First-principles data

We ran rev-vdW-DF2 on the reaction IrCp(CO)2* + H* → Ir(CO)2* + CpH* on Al/Ir-terminated IrAl(110) (remark: this method puts whole depositions too far uphill) and found that its reaction energy (each species adsorbed separately) is -0.29 eV.
We ran r2SCAN + spin-orbit coupling + Boltzmann transport with a constant mean free path on B2 ZnLu (after r2SCAN structural relaxation) (remark: the same calculation in r2SCAN missed its lab check; the mean Hall coefficient's sign depends on the scattering that is assumed) and found that its ordinary weak-field Hall coefficient at 295 K (negative if electron-like) is 1.09 ×10⁻¹⁰ m³/C.
We ran ωB97M-V/SMD//B3LYP-D4 on the aqueous cleavage of the Zr-O bond of Zr(OH)3-OSi(OH)3 (a cluster model of a silicate of Zr) by HF (3 further explicit waters, etchant at 1 mol/L, a path on which the metal first binds the new group) (remark: this method missed its lab check; includes the metal's uptake of water; the metal may hold too few waters; forms with a further bridge, which can be much lower, were left out) and found that its electronic energy of the reactant complex relative to the separated reactants is -133.1 kJ/mol, its electronic energy of the first transition state relative to the separated reactants (Zr-F forms) is -105.5 kJ/mol, its electronic energy of the first intermediate relative to the separated reactants (with the bond whole and a new group other than water on the metal) is -163.2 kJ/mol, its electronic energy of the second transition state relative to the separated reactants (2 H transfers) is -108.1 kJ/mol, its electronic energy of the second intermediate relative to the separated reactants (with the bond whole and a new group other than water on the metal) is -127.4 kJ/mol and its electronic energy of the third transition state relative to the separated reactants (Zr-O breaks) is -107.9 kJ/mol.
We ran PBEsol on r2SCAN geometries on Cu diffusing by the vacancy mechanism in Nb2N in P-31m (substitutional on the Nb site, paired with V_Nb) (remark: the same calculation in r2SCAN missed its lab check) and found that its activation energy of diffusion at a fixed vacancy concentration is 2.71 eV.
When the reaction Mo(CO)6 → Mo(CO)5* + CO* at a full inhibitor layer of methanesulfonic acid (bound by MeSO3H → CH3SO3* + ½ H2; 6.1 per nm²) on clean W(110) (10 Pa gas pressure, 1.48 nm² cell) is calculated with transition-state theory on optB88-vdW//r2SCAN+rVV10 (remark: not checked against measurements; from a constrained structure, not a true saddle; with estimated vibrations), the log10 of the rate constant of the reaction from the adsorbed state in s⁻¹ (250 °C) is -65.4.
We ran vdW-DF2 on Al(NMe2)3 adsorbed on bare Mo(110) (adsorbed without dissociation, 0.89/nm²) (remark: the same calculation in r2SCAN+rVV10 missed its lab check; counts from the monomer, though the vapour can be largely dimers) and found that its adsorption energy (negative if bound) is -1.85 eV.
We ran HSE06 on r2SCAN geometries on Mg_Ga at the (10-10) IDB* inversion domain boundary in GaN in P63mc (net charge -1 e) (remark: not checked against measurements) and found that its segregation energy (on the site nearest the fault plane, negative if bound) is -0.092 eV.
When the gas-phase electron-impact dissociative ionization AlCl2(SH) + e⁻ → Cl⁺ + AlCl(SH) + 2e⁻ is calculated with r2SCAN-D4//ωB97X-D3(BJ) (remark: not checked against measurements), the thermochemical threshold energy at 0 K is 17.91 eV.
When a Mn atom occupying a Ga lattice site in β-Ga2O3 in C2/m (ground-state configuration in each charge state) is calculated with HSE (remark: not checked against measurements), the transition level above valence band (0/-1) is 3.37 eV, the pressure coefficient of the transition level's height above the valence band (0/-1) is 38 meV/GPa and the pressure coefficient of the transition level's depth below the conduction band (0/-1) is 9 meV/GPa.
We ran r2SCAN-D4//ωB97X-D3(BJ) on the Ir + OH dissociation channel of the isolated Ir(OH) molecule (remark: not checked against measurements) and found that its bond dissociation energy at 0 K is 3.50 eV.
When an Al atom (bonded to 4 O at 1.86 to 2.05 Å; 1.7 Å from the defect's centre; 4.1 Å into the amorphous Al2O3 from the interface at the Ga face (0001) of GaN) at an O vacancy (charge 0; 3.6 Å into the amorphous Al2O3 from the interface at the Ga face (0001) of GaN) in a stack of Al2O3 on (0001) GaN is calculated with r2SCAN ΔSCF on HSE06 geometries (remark: atoms' shifts narrowly missed their lab check; one small model of the interface; the glass has partly ordered; the frozen core made Al's shifts 12% off in test molecules), the core-level Al 2p binding-energy shift (relative to the same atom without the defect) is -1.01 eV.
We ran r2SCAN with semicore states on an O atom (bonded to 3 In and 1 Ga at 1.88 to 2.33 Å) in amorphous In-Ga-Zn oxide (In:Ga:Zn = 3:1:1) (defect-free, quenched sample 1) (remark: such values missed their lab check; a learned potential made the glass) and found that its quadrupole coupling C_Q of ¹⁷O is 3.35 MHz.
When interstitial H at the coincidence interface of Pnma NiSi(010) with two sheets of graphene (interfacial area of 1.13 nm² per solute, 4:21 surface-cell matching, rotated 12.6°, strains of 2.4% and 1% applied to the graphene) is calculated with r2SCAN+rVV10 (remark: the same calculation in r2SCAN missed its lab check; an idealized interface, with no sites tried inside the graphene), the Rice-Wang change in the work of separation per solute atom (negative if embrittling) (solute on the graphene fracture surface) is 1.94 eV and the change in the work of separation per area (solute on the graphene fracture surface) is 0.27 J/m².
When single Li atom on freestanding 1H-MoSe2 monolayer with one Se vacancy in the top Se layer (adsorption from the upper side, 80 sheet atoms per supercell) is calculated with r2SCAN+rVV10, the highest filled level relative to the vacuum (on the atom's side) is -4.82 eV and the lowest empty level relative to the vacuum (on the atom's side) is -4.20 eV.
We ran HISS on the nitrogen-on-oxygen substitutional defect in amorphous indium-gallium-zinc oxide (In:Ga:Zn molar ratio of 4:2:3) (oxygen position formerly bound to zinc (1.90 Å) and indium (2.05, 2.19 Å), electron chemical potential at the CBM, atomic references ½N2 and ½O2) (remark: a learned potential made the glass; not checked against measurements, and a related check on crystals missed; a single hole may be bound too weakly; one site in one model; may include the glass's own relaxation) and found that its formation energy (charge 0) is 4.64 eV.
We ran rev-vdW-DF2 on XeF2 on the bare platinum (111) surface (coverage 0.94 per nm², reacted: split into Xe (on Pt) and 2 × F (on Pt), 2 Xe-F bonds opened) (remark: the same calculation in r2SCAN+rVV10 missed its lab check; other products may be lower) and found that its reactive adsorption energy from the gas (negative if exothermic) is -2.58 eV.
We ran optB88-vdW//rev-vdW-DF2 on an adlayer of CO on Si-terminated C49-TiSi2(021) (axes a < c < b) (1.36 nm² cell) (remark: not checked against measurements) and found that its mean adsorption energy per adsorbate (negative if bound) (0.7 per nm²) is -1.09 eV, its mean adsorption energy per adsorbate (negative if bound) (2.2 per nm²) is -1.12 eV, its mean adsorption energy per adsorbate (negative if bound) (3.7 per nm²) is -1.13 eV, its mean adsorption energy per adsorbate (negative if bound) (5.9 per nm²) is -1.11 eV, its mean adsorption energy per adsorbate (negative if bound) (7.4 per nm²) is -1.09 eV and its mean adsorption energy per adsorbate (negative if bound) (9.6 per nm²) is -0.92 eV.
When gaseous CClBr3 (name: tribromochloromethane) is calculated with ωB97M-V//ωB97X-D3(BJ) (remark: the ion is at best metastable), the change in the cation's energy on relaxing from the neutral's geometry (the cation is rearranged) is -0.35 eV.
When the gas-phase oxidative addition Rh(C2H4)Cp + NH3 → RhH(C2H4)(NH2)Cp is calculated with ωB97M-V//ωB97X-D3(BJ) (remark: this method missed its lab check on transition metals' reaction enthalpies), the reaction enthalpy at 298 K is -4.8 kJ/mol, the Gibbs energy of reaction at 100 °C and 1 bar is 51.8 kJ/mol, the Gibbs energy of reaction at 200 °C and 1 bar is 67.0 kJ/mol, the Gibbs energy of reaction at 300 °C and 1 bar is 81.9 kJ/mol and the Gibbs energy of reaction at 400 °C and 1 bar is 96.6 kJ/mol.
When the reaction In* + F* + Hhfac(g) → In(hfac)* + HF(g) at a top In atom (originally bonded to 6 F) on InF3 (01-12) surface (in-plane supercell area: 1.17 nm2) is calculated with rev-vdW-DF2//r2SCAN+rVV10 (remark: not checked against measurements), the reaction energy of the ligand's uptake is -0.19 eV.
We ran transition-state theory on r2SCAN+rVV10 (no better than guessing on published processes) on the initial uptake of dichlorobis(cyclopentadienyl)hafnium with no inhibitor on hydrogen-terminated silicon (100) (2×1, one hydrogen per dimer atom) compared to amorphous SiO2 with 4.1 OH groups per square nanometer (precursor gas at 10 Pa) (remark: this method missed its lab check on sticking probabilities; first steps on ideal surfaces, not a film's selectivity; one patch of a glass that a learned potential made; the limits are for a further step that takes 1 s or no time; the reference surface relaxed to a lower form; the slab has a lower form; this approach missed its lab check on selectivity; uptake on SiO2 may be too low) and found that its lower limit of log10 of the uptake rate on H-terminated Si over that on SiO2 (150 °C) is -25.5, its lower limit of log10 of the uptake rate on H-terminated Si over that on SiO2 (250 °C) is -18.7, its lower limit of log10 of the uptake rate on H-terminated Si over that on SiO2 (350 °C) is -15.4, its upper limit of log10 of the uptake rate on H-terminated Si over that on SiO2 (150 °C) is -13.8, its upper limit of log10 of the uptake rate on H-terminated Si over that on SiO2 (250 °C) is -10.9 and its upper limit of log10 of the uptake rate on H-terminated Si over that on SiO2 (350 °C) is -8.9.
When an O vacancy in amorphous Ga-Zn oxide (Ga:Zn = 1:1) (162-atom sample no. 1, Fermi level at the conduction band minimum, against ½O2) is calculated with r²SCAN (remark: a learned potential made the glass; not checked against measurements), the formation energy at the most stable site (charge +2) is 2.77 eV and the formation energy at the most stable site (charge 0) is 3.10 eV.
We ran GGA-PBEsol on the band of the Si-H stretch of SiH bonded to two Cl and Ge (one mode per cell) at the reacting site after the step SiH2Cl2(g) → SiHCl2* + H* (at the two atoms of one dimer (bare Si and bare Ge)) on clean 2×1-reconstructed Si(001) surface (slab model with a cell area of 2.4 nm²) (remark: the product may have lower forms) and found that its mean length of the stretching bonds is 1.496 Å.
We ran PBE0-D3(BJ) on the gas-phase reaction ZnH(NMe2) → Zn + HNMe2 and found that its magnitude of the transition state's imaginary frequency is 1069 cm-1, its Zn-H distance in the transition state (breaking bond) is 1.625 Å, its Zn-N distance in the transition state (breaking bond) is 2.021 Å and its N-H distance in the transition state (forming bond) is 1.816 Å.